Task: estimate the r2SCAN+rVV10 result for a (102)-oriented Hg1 Se4 Zn3 surface (space group I-42m, #121).
Answer: surface energy 0.47 J/m²

Q: What does r2SCAN meta-GGA give for a (20-21)-oriented B8 Nb3 Ti1 surface (space group P6/mmm, #191)?
A: The surface energy is 2.14 J/m².